| formula | symmetry | functional | density of states within about 0.2 eV of the Fermi level [states/eV per atom] | mean Fermi velocity [10⁵ m/s] |
|---|---|---|---|---|
| CaLaAlSn | Amm2 | r²SCAN+SOC | 0.509 | 3.235 |